Computed values

With r2SCAN+rVV10, we obtain for polar orthorhombic (Pca21) HfO2 with Si on 6.25% of the cation sites ((001) film at 0% biaxial strain, one quasi-random Hf30Si2O64 cell) a cell volume divided by the number of cation sites of 32.96 Å^3, a mean anion polar displacement (fluorite reference) of 0.220 Å and an in-plane film stress, averaged over the two in-plane directions (tensile > 0) of 0.1 GPa. Calculations on the gas-phase reaction [In(iBu)3]2 → 2 In(iBu)3 with ωB97M-V//PBE0-D3(BJ) (remark: the dimer is a loose pair) yield a 298 K dissociation enthalpy of 54.9 kJ mol⁻¹, a reaction Gibbs free energy at 298 K and 1 bar of -12 kJ mol⁻¹, a reaction Gibbs free energy at 500 K and 1 bar of -61 kJ mol⁻¹ and a reaction Gibbs free energy at 700 K and 1 bar of -109 kJ mol⁻¹. Calculations on an O atom (bonded to 3 Ga at 1.81 to 1.94 Å; 1.7 Å into the β-Ga2O3 from the interface) in a stack of amorphous SiO2 on the (-201) surface of β-Ga2O3 with HSE06 ΔSCF (remark: atoms' shifts narrowly missed their lab check; one small model of the interface) yield an O 1s CLS vs. the average BE in the β-Ga2O3 interior of -0.30 eV. With rev-vdW-DF2//r2SCAN+rVV10, we obtain for the reaction [C5H9O2]* + Hf(NMe2)4 → NMe2* + [C5H9O2]Hf(NMe2)3 (Hf(NMe2)4 = tetrakis(dimethylamido)hafnium) at a full inhibitor layer of pivalic acid (bound by tBuCOOH + OH* → C5H9O2* + H2O; 2.8 per nm²) on amorphous SiO2 with 4.1 OH per nm² (1.45 nm² cell) (remark: not checked against measurements; one patch of a glass that a learned potential made; the slab has a lower form) a ΔE_rxn (separated reactants → adsorbed products) of -1.22 eV and a ΔE_rxn (separated reactants → separated products) of -0.23 eV. Calculations on tetrakis(tert-butoxo)hafnium adsorbed on a full inhibitor layer of butylphosphonic acid (bound by BuPO3H2 + OH* → PC4H10O3* + H2O; 3.3 per nm²), less one molecule per cell, on amorphous HfO2 with 6.7 OH per nm² (1.19 nm² cell, gas at 10 Pa) with transition-state theory on r2SCAN+rVV10 (remark: not checked against measurements; crowded by its periodic images; one patch of a glass that a learned potential made; with estimated vibrations) yield a log10 of the equilibrium fractional coverage by the intact molecule at 250 °C, ignoring reactions of -5.7. With r2SCAN+rVV10, we obtain for an m-ZrO2 (-111) slab in vacuum (P21/c, 8 cation layers) (with 4 H2O taken up on each face per 44 Å² cell) (remark: not checked against measurements; some molecules are loosely bound and turn easily; sensitive to the arrangement of H) an average cation–OH bond length for OH coordinated to 2 cations on the lower-vacuum-level face of 2.21 Å, an average Bader charge q(OH) at sites with 2 nearest-neighbour cations on the face of lower vacuum level of -0.70 e, a mean Bader charge of H2O bound to no cations (at the face with the lower vacuum level) of -0.02 e, an average bond length d of H2O with 1 cation neighbor on the lower-vacuum-level side of 2.37 Å and a ⟨q_Bader⟩ for H2O coordinated by 1 cation on the lower-E_vac surface of 0.00 e. With PBE0-D3(BJ)//ωB97X-D3(BJ), we obtain for gaseous MoPhF5 (name: pentafluoro(phenyl)molybdenum) (remark: not checked against measurements) an IE_v of 9.77 eV, an AIE (cation rearranges) of 8.07 eV, a vertical electron affinity (VEA) of 3.17 eV, an electron affinity E(optimized neutral) − E(optimized anion) of 3.71 eV and a VDE (anion) of 4.24 eV. With rev-vdW-DF2, we obtain for the reaction Rh(acac)3* + O* → Rh(CH3C(O)CHC(CH2)O)(acac)2* + OH* on Rh(111) precovered with 5.1 O per nm² (1.57 nm² cell, acac: acetylacetonate) (remark: this method missed its lab check on clean surfaces' barriers) an energy barrier measured from the isolated adsorbed reactants of 1.31 eV.